DFT (r2SCAN) predicts that Sc₄ZrPt₅ (P4/mmm) has a formation energy of -1.24 eV/atom. DFT (r2SCAN) predicts that Sc₆P₃TeS₂ (C2/m) has a formation energy of -1.80 eV/atom. DFT (r2SCAN) gives Ba3Ru4Ga4 (I-43m) a formation energy of -0.27 eV/atom. DFT (r2SCAN) predicts that MnGa₂Al₆ (P-62m) has a formation energy of -0.01 eV/atom. DFT (r2SCAN) gives MoRh₆Pt (P4/mmm) a formation energy of -0.15 eV/atom. DFT (r2SCAN) gives Ba₅Sr₄In₄ (Cm) a formation energy of -0.40 eV/atom. DFT (r2SCAN) predicts that SrPd₃P (Cm) has a formation energy of -0.85 eV/atom. r2SCAN+rVV10 predicts that Mn2ZrTe4 (C2/m) has a formation energy of -0.73 eV/atom. DFT (r2SCAN) predicts that V2Si (Pnma) has a formation energy of -0.54 eV/atom. DFT (r2SCAN) gives CaMgZn (P4/nmm) a formation energy of -0.20 eV/atom. DFT (r2SCAN) gives Ag₄ClF₃ (Pmmn) a formation energy of -1.01 eV/atom. DFT (r2SCAN) predicts that YSc₃Cu₂ (Pmc2₁) has a formation energy of -0.13 eV/atom. r2SCAN+rVV10 predicts that Cs₃Dy₃PaS₈ (R-3m) has a formation energy of -2.13 eV/atom. r2SCAN+U+rVV10 gives TlAgMnCl₆ (P312) a formation energy of -1.03 eV/atom. DFT (r2SCAN) predicts that ordered LaAgGe₀.₅Si₀.₅ (P3m1) has a formation energy of -0.67 eV/atom. DFT (r2SCAN) gives CsH₅P₂O₆ (C2/c) a formation energy of -1.58 eV/atom. DFT (r2SCAN) predicts that CsFeHfS₃ (P-1) has a formation energy of -1.43 eV/atom. DFT (r2SCAN) gives Sc₃V₂Si₃ (P6₃/mcm) a formation energy of -0.72 eV/atom. DFT (r2SCAN) gives Ti₂MnCoIr₂Ga₂ (P-4m2) a formation energy of -0.69 eV/atom. DFT (r2SCAN) gives BaSrIn4 (P-6m2) a formation energy of -0.63 eV/atom. DFT (r2SCAN) gives VMoNi₆ (Pmm2) a formation energy of -0.13 eV/atom. DFT (r2SCAN) predicts that Y₂CuGe₃ (Pmm2) has a formation energy of -0.70 eV/atom. DFT (r2SCAN) gives Y3Ag2Al9 (Immm) a formation energy of -0.41 eV/atom. DFT (r2SCAN) gives Ti2NbSi (Cmcm) a formation energy of -0.51 eV/atom.